Ca$_{6}$SnO$_{8}$ [Fm$\bar{3}$m, no. 225], Ca 2p photoelectron line, reference: calcium, in space group 225 by DFT-r2SCAN → binding energy from the valence band top 343.59 eV, binding energy shift -2.61 eV, initial state part of the shift -5.24 eV, screening part of the shift 2.64 eV
Pb$_{2}$ZrTiO$_{6}$ (PZT 50/50) [I4mm, no. 107], O 1s photoelectron line, reference: IrO2, in space group 136 by DFT-r2SCAN → binding energy from the valence band top 528.01 eV, binding energy shift -1.99 eV, initial state part of the shift -2.95 eV, screening part of the shift 0.96 eV